Computed values

| formula | system | theory | remark | E_B(In 3d) − ⟨E_B(In 3d, defect-free film)⟩ [eV] |
|---|---|---|---|---|
| amorphous In-Zn oxide (In:Zn = 5:1) | In atom (neighbours O at 2.13, 2.15, 2.16, 2.18, 2.25 and 2.26 Å; nearest metal In at 3.20 Å; 2.8 Å from the defect) at interstitial H (charge +1; as a hydroxyl; nearest metals In at 2.6 Å, In at 2.7 Å, In at 2.8 Å, In at 2.9 Å and In at 3.0 Å) | r2SCAN ΔSCF | not checked against measurements; a learned potential made the glass; without the cell's charged background, about 0.2 eV higher per unit of positive charge | 0.03 |
| amorphous InGaZnO_x (In/Ga/Zn molar ratio 4/1/1) | In atom (neighbours O at 2.07, 2.08, 2.13, 2.14 and 2.25 Å; nearest metal Ga at 3.16 Å), defect-free quenched configuration #6 | HSE06 ΔSCF on r2SCAN geometries | not checked against measurements; a learned potential made the glass | 0.07 |
| amorphous InGaZnO_x (In/Ga/Zn molar ratio 3/2/1) | In atom (neighbours O at 2.12, 2.12, 2.19, 2.22, 2.24 and 2.49 Å; nearest metal Ga at 3.13 Å), defect-free quenched configuration #3 | HSE06 ΔSCF on r2SCAN geometries | not checked against measurements; a learned potential made the glass | 0.26 |